1. Bi impurity at the Σ9 (221)[1-10] symmetric tilt grain boundary in face-centered cubic Al, solute coverage of one atom per 0.96 nm²: DFT-r2SCAN (remark: not checked against measurements) E_seg^FS (substitutional site in bulk Al → as-cleaved surface site, negative = bound) -2.28 eV
2. non-crystalline In-Ga oxide of metal composition In:Ga = 2:1, 12 non-hydroxyl O atoms (those within 4 Å of the defect) at interstitial H (charge -1; as a hydroxyl; nearest metals Ga at 2.4 Å, In at 2.5 Å, Ga at 2.6 Å, In at 2.6 Å and In at 2.7 Å): DFT-r2SCAN (remark: not checked against measurements; a learned potential made the glass; metals trap two of the electrons, and in HSE06 such forms are almost never as stable as charge +1; without the cell's charged background, about 0.2 eV higher per unit of positive charge) average O 1s XPS binding-energy shift (initial-state approximation, referenced to the same atoms without the defect) 0.04 eV
3. gas-phase dissociation Ru(allyl)Br → RuBr + allyl: PBE0-D3(BJ)//ωB97X-D3(BJ) (remark: not checked against measurements) bond strength (BDE, 0 K) 3.04 eV
4. F⁻ + CoH⁺ ion-pair channel of gas-phase CoHF under electron impact: B2GP-PLYP-D3(BJ)//ωB97X-D3(BJ) (remark: not checked against measurements) thermochemical threshold at 0 K 9.65 eV
5. gas-phase dissociative ionization e⁻ + ZnMe(O2CH) → Zn(O2CH) + CH3⁺ + 2 e⁻: CCSD(T)//ωB97X-D3(BJ) (remark: not checked against measurements) thermochemical threshold at 0 K 13.03 eV
6. Si(100)-(2×1) with every dimer capped by one NH2 and one H, the NH2 groups aligned on one side of the row, Cl atom (bonded to Si of the surface) of reacted Cl2 (split into Cl (on Si) and Cl (with no bond to the surface)), 0.85 nm⁻² coverage: HSE06 ΔSCF on r2SCAN+rVV10 geometries (remark: not checked against measurements; other products may be lower) Cl 2p3/2 core-electron binding energy shift (ΔCEBE) relative to Cl bound to Cl in an isolated Cl2 molecule -4.52 eV
7. the gas-phase dissociative electron attachment e⁻ + IrS → Ir⁻ + S: B2GP-PLYP-D3(BJ)//ωB97X-D3(BJ) (remark: not checked against measurements) thermochemical threshold at 0 K 2.84 eV
8. CH3F adsorbed on Al-terminated θ-CuAl2(001): optB88-vdW//rev-vdW-DF2 (remark: the same calculation in rev-vdW-DF2 missed its lab check on binding energies) harmonic free energy of adsorption at 10 Pa and 200 °C 0.73 eV, harmonic free energy of adsorption at 10 Pa and 300 °C 0.92 eV, harmonic free energy of adsorption at 10 Pa and 400 °C 1.12 eV
9. low quartz (silicon(IV) oxide), H_{i} defect, N↑ − N↓ equivalent to 0 μB at q = +1 and 1 μB at q = 0: DFT-r2SCAN (remark: a lower electronic state was found; one charge is never the lowest (negative U); one vibration describes it poorly; from an extrapolated curve; such values missed their lab check) HR factor, q = 0, starting at the q = +1 geometry 110
10. bare W(110) versus amorphous SiO2 with 4.1 OH per nm², initial uptake of MoOCl4 with no inhibitor, precursor at 10 Pa: transition-state theory on r2SCAN+rVV10 (no better than guessing on published processes) (remark: this method missed its lab check on sticking probabilities; first steps on ideal surfaces, not a film's selectivity; one patch of a glass that a learned potential made; the slab has a lower form; this approach missed its lab check on selectivity; uptake on W(110) may be too high) orders of magnitude by which uptake on W(110) is faster than on SiO2 at 250 °C 1.2, orders of magnitude by which uptake on W(110) is faster than on SiO2 at 400 °C 1.8, orders of magnitude by which uptake on W(110) is faster than on SiO2 at 550 °C 2.3
11. lanthanum-doped wurtzite AlN (8.33% of cation sites), (0001) layer biaxially strained by +1%, one Al44La4N48 quasirandom cell, no configurational averaging: DFT (LDA) (remark: not checked against measurements) lattice constant a 3.193 Å, unit-cell parameter c 5.002 Å
12. pseudomorphic Pt overlayer on Fe(100): r2SCAN+rVV10 lattice mismatch strain with respect to the film's own fcc (100) (positive for a film in tension) 2.8 %
13. unsupported 3-cation-layer HfO2 (101) slab cleaved from the tetragonal P42/nmc phase, indices based on a 3.6 × 3.6 × 5.2 Å unit cell, F substituted for 4 O per 45 Å² on each face, 2 F per O removed: LDA on r2SCAN+rVV10 geometries (remark: not checked against measurements; it may have no barrier to the lower form; only metastable) γ_surf (mean of both faces, relative to the crystal and free HF and H2O at 0 K) -0.81 J m-2, excess energy over the bulk monoclinic (P21/c) polymorph and free HF and H2O molecules at 0 K -261.7 meV per cation, ΔE per O → 2 F exchange vs. the bare slab (HF in, H2O out, negative if favorable) -1.589 eV, absolute electrostatic potential energy difference between the vacuum regions on either side of the slab 0.00 eV
14. bare Mo(110) slab, C atom (in C2H6Al; bonded to 3 H and Al, and to Mo of the surface) of reacted AlMe2Cl (split into C2H6Al (on Mo) and Cl (on Mo)), 0.89 nm⁻² coverage: RPBE ΔSCF on r2SCAN+rVV10 geometries (remark: its lab check passed, but had no case like this; other products may be lower) binding energy E_b of the carbon 1s level with respect to the Fermi energy after calibration to one experimental line 283.45 eV
15. trigonal ditantalum carbide (P-3m1), interstitial silver diffusion: PBEsol on r2SCAN geometries (remark: not checked against measurements; a lower, disordered structure isn't counted) migration barrier within the (001) plane 2.85 eV, upper bound on the barrier to 3D long-range migration, E_m 3.34 eV, dissolution energy of Ag at the rate-limiting saddle point (reference: bulk silver) 10.84 eV
16. a-InGaZnO (In:Ga:Zn = 1:2:1), O atom (neighbours Ga at 1.82 Å (which has 4 O), Zn at 1.89 Å (4 O), In at 2.04 Å (3 O); 3.11 Å from the defect) at an O vacancy (charge +1; the missing O was bonded to 1 In, 1 Ga and 1 Zn; nearest metals In at 1.9 Å, Zn at 2.0 Å, Ga at 2.6 Å, Ga at 3.7 Å and Ga at 3.9 Å): DFT-r2SCAN (remark: not checked against measurements; a learned potential made the glass; this form is never the stable one in HSE06) ¹⁷O isotropic hyperfine coupling constant -41.6 MHz, ¹⁷O hyperfine principal value (smallest in magnitude) -30.3 MHz, principal value of A(¹⁷O) with the second-largest magnitude -30.7 MHz, largest-magnitude principal value of the ¹⁷O hyperfine tensor -63.8 MHz